First-principles data

formula & system & theory & remark & result \\
\hline
θ-TaN(0001) with 1 ML NH on the next-layer N sites & reaction N-H* + MoO2Cl2 → N-MoOCl2(OH)*, 0.89 nm² cell & RPBE//r2SCAN+rVV10 & r2SCAN+rVV10 missed its lab check on barriers; its electronic state is in doubt & transition-state energy relative to the separated reactants 1.20 eV \\
ZnO(0001) (wurtzite, hydroxylated, bridging OH 5.6/nm²) & reaction [C4H9S]* + HfCl4 → Cl* + [C4H9S]HfCl3* at a full inhibitor layer of butanethiol (bound by BuSH + OH* → C4H9S* + H2O; 5.5 per nm²), 1.44 nm² cell & HSE06-D3(BJ)//r2SCAN+rVV10 & not checked against measurements; the polar slab has an unscreened field; the top may be a constrained point on the way into the layer; the top of the way in, as none of the reaction's own was located & transition-state energy relative to the separated reactants 1.72 eV \\
a-HfO$_2$ with an OH site density of 6.7 sites/nm² & reaction [C2H3O2]* + HfCp(OMe)3 → OMe* + [C2H3O2]Hf(C5H5)(OMe)2* (HfCp(OMe)3 = (cyclopentadienyl)trimethoxohafnium) at a full inhibitor layer of acetic acid (bound by AcOH + OH* → C2H3O2* + H2O; 6.7 per nm²), less one molecule per cell,, 1.19 nm² cell & r2SCAN+rVV10 & not checked against measurements; a higher saddle may lie on the way; an unconfirmed saddle; one patch of a glass that a learned potential made & transition-state energy relative to the separated reactants 0.31 eV; activation barrier relative to the adsorbed state 1.21 eV \\
amorphous Si3N4 with 4.3 NH2 and 4.3 NH per nm² & reaction N-H* + MoCp2H2 → N-MoH2(C5H5)* + CpH (MoCp2H2 = bis(cyclopentadienyl)dihydridomolybdenum) at a full inhibitor layer of acetic acid (bound by AcOH + NH2* → C2H3O2* + NH3; 4.3 per nm²), less one molecule per cell,, 1.16 nm² cell & optB88-vdW//r2SCAN+rVV10 & not checked against measurements; its edge-sharing tetrahedra may be unusually reactive; one patch of a glass that a learned potential made; the slab has a lower form & transition-state energy relative to the separated reactants 2.43 eV; activation barrier relative to the adsorbed state 3.47 eV; ΔE$_{TS}$, inhibited minus uninhibited surface, each at its best site 1.31 eV; reaction energy with the products still adsorbed, referenced to the separated reactants 1.65 eV; reaction energy from the separated reactants to the separated products 2.09 eV \\
amorphous MoO$_3$ with 4.1 OH/nm² (model of the native oxide on Mo) & reaction O-H* + MoO2Cl2 → O-MoO2Cl* + HCl at a full inhibitor layer of bis(dimethylamino)dimethylsilane (bound by SiMe2(NMe2)2 + H* → SiC4H12N* + C2H7N; 2.0 per nm²), 1.46 nm² cell & rev-vdW-DF2//r2SCAN+rVV10 & not checked against measurements; from a constrained structure, not a true saddle; one patch of a glass that a learned potential made & transition-state energy relative to the separated reactants 0.17 eV; activation barrier relative to the adsorbed state 0.79 eV; ΔE$_{TS}$, inhibited minus uninhibited surface, each at its best site 0.01 eV \\
a-SiO$_2$ with an OH site density of 4.1 sites/nm² & reaction O-[C5H10F3Si]* + MoO2Cl2 → O-MoOCl2(O[C5H10F3Si])* at a full inhibitor layer of (dimethylamino)dimethyl(3,3,3-trifluoropropyl)silane (bound by SiMe2(C2H4CF3)(NMe2) + H* → SiC5H10F3* + C2H7N; 2.1 per nm²), 1.45 nm² cell & r2SCAN+rVV10 & not checked against measurements; an unconfirmed saddle; one patch of a glass that a learned potential made; the slab has a lower form & transition-state energy relative to the separated reactants 1.29 eV; activation barrier relative to the adsorbed state 1.84 eV \\
W(110) (clean surface) & reaction [C4H9S]* + Hf(OtBu)4 → OtBu* + [C4H9S]Hf(OtBu)3 (Hf(OtBu)4 = tetrakis(tert-butoxo)hafnium) at a full inhibitor layer of butanethiol (bound by BuSH → C4H9S* + ½ H2; 6.1 per nm²), 1.48 nm² cell & r2SCAN+rVV10 & not checked against measurements; a surface atom is drawn up, over an unknown barrier; an inhibitor lifts off the surface, over an unknown barrier; from a constrained structure, not a true saddle & transition-state energy relative to the separated reactants 8.36 eV; activation barrier relative to the adsorbed state 8.98 eV \\
Cu(111) (clean surface) & reaction HfI4 → HfI3* + I* at a full inhibitor layer of butylphosphonic acid (bound by BuPO3H2 → PC4H10O3* + ½ H2; 5.4 per nm²), 1.48 nm² cell & optB88-vdW//r2SCAN+rVV10 & not checked against measurements; a higher saddle may lie on the way; a surface atom is drawn up, over an unknown barrier; an inhibitor lifts off the surface, over an unknown barrier; an unconfirmed saddle; includes a rearrangement of the surface; the inhibitors move aside, over an unknown barrier & transition-state energy relative to the separated reactants -0.37 eV; activation barrier relative to the adsorbed state 0.14 eV; ΔE$_{TS}$, inhibited minus uninhibited surface, each at its best site 1.59 eV \\